DFT results

ωB97X-D3(BJ) predicts that the vapor-phase conversion of Ni(CO)3 into Ni(SiH2Cl)Cl(CO)3 via SiH2Cl2 oxidative addition (remark: a species has a lower, rearranged form; the path may end in a higher isomer of the product) has a partial charge on the product's nickel atom (Hirshfeld scheme) of -0.04 e.
ωB97X-D3(BJ) gives the gas-phase insertion Ni(tmeda)Cl2 + SiH2 → Ni(SiH2Cl)(tmeda)Cl (tmeda: tetramethylethylenediamine) a partial charge on the product's nickel atom (Hirshfeld scheme) of -0.03 e and a partial charge on the product's silicon atom (Hirshfeld scheme) of 0.15 e.